Computed values

Na2AgTlF6 (space group R3), In substituting for Tl, 1 in 4 by hybrid DFT (HSE06) → calculated largest eigenvalue gap in the neighborhood of the Fermi level 2.849 eV, calculated electronic gap between occupied and empty levels 2.849 eV
K2UO4 (space group #139), substitutional vanadium impurity at the U site, 11.1% V doping by DFT (PBEsol) → calculated largest eigenvalue gap in the neighborhood of the Fermi level 1.814 eV, calculated electronic gap between occupied and empty levels 0.040 eV
Ruddlesden-Popper SrGd2Al2O7, neutral O vacancy defect (site 2 of 3), 48-atom supercell by DD-PBE0 → calculated largest eigenvalue gap in the neighborhood of the Fermi level 3.083 eV, calculated electronic gap between occupied and empty levels 2.305 eV, M_tot per cell 56 Bohr magnetons, highest spin magnetic moment among all atomic sites 6.961 Bohr magnetons
KIO2F2 (space group Pca21), Zr substituting for I, 1 in 4 by DFT (PBEsol) → calculated largest eigenvalue gap in the neighborhood of the Fermi level 2.886 eV, calculated electronic gap between occupied and empty levels 0.000 eV